Within DFT-PBEsol, the band of the antisymmetric Hf-N stretch of N bonded to two C and Hf (mixed with the rock of CH3 bonded to N; symmetric N-C stretch of CH3 bonded to N; one mode per cell) at the reacting site after the step O-H* + HfCp(NMe2)3 → O-Hf(NMe2)3* + CpH on α-cristobalite SiO2(101) surface with 4.9 single silanol groups per nm² (1.6 nm² cell) (remark: not checked against measurements; the product may have lower forms) is found to have an infrared intensity (per cell, field normal to the surface) of 0.9 km/mol.
Within DFT-PBEsol, the band of the Si-O stretch of O bonded to Mo and Si (mixed with the Mo-O stretch of O bonded to Mo and Si; one mode per cell) at the reacting site before the step O-H* + O-MoO2Cl* → (O)2MoO2* + HCl (earlier: MoO2Cl2 binds at O-H and loses Cl as HCl) on fully passivated Si(100)-2×1 with one OH on each dimer atom along one side of the row and one H on each along the other (1.2 nm² cell) (remark: not checked against measurements; another conformer than in r2SCAN+rVV10; rough, from few k-points) is found to have an infrared intensity (per cell, summed over both in-plane directions) of 0.6 km/mol.
The band of the antisymmetric C-H stretch of CH3 bonded to C (4 modes per cell) at the reacting site before the step N-Hf(NH2)(NEtMe)2* + NH3 → N-Hf(NH2)2(NEtMe)* + HNEtMe (earlier: Hf(NEtMe)4 binds at N-H and loses NEtMe as HNEtMe, then NH3 replaces the grafted group's NEtMe with NH2, releasing HNEtMe) on β-Si3N4(0001) with 6.0 NH2/nm² and 6.0 NH/nm² (1.5 nm² cell) was studied in DFT-PBEsol (remark: not checked against measurements), where its infrared intensity (per cell, field normal to the surface) equals 21 km/mol.
The band of the Al-O stretch of O bonded to Al and two Zn (mixed with the skeletal bend at Zn bonded to four O; one mode per cell) at the reacting site before the step O-AlCl2* + H2O → O-AlCl(OH)* + HCl (earlier: AlCl3 monomer binds at O-H and loses Cl as HCl) on a-InGaZnO4 (6.9 OH/nm²) (1.2 nm² cell) was studied in r²SCAN+rVV10 (remark: not checked against measurements; one small patch, and a learned potential made the glass), where its infrared intensity (per cell, field normal to the surface) equals 39 km/mol.
Within DFT-PBEsol, the band of the skeletal bend at C bonded to O and Ru (mixed with the skeletal bend at Ru bonded to C and 9 Ru; 4 modes per cell) at the reacting site after the step W(CO)5* → W(CO)4* + CO* (earlier: W(CO)6 dissociates at its bond to CO) on pristine Ru(0001) slab (1.0 nm² cell) (remark: not checked against measurements; the product may have lower forms) is found to have an infrared intensity (per cell, field normal to the surface) of 0.1 km/mol.